Calculated properties

HSE06 run on wurtzite GaN, P_N–Mn_Ga complex, charge +2, spin 1, about C3v symmetry, nucleus: N with 1 Mn at 1.80 Å and 3 Ga at 2.02 to 2.04 Å, 1.8 Å from the atom with the most spin, mean of 3 alike finished: net p spin on the atom (in its PAW sphere) = -0.076 electrons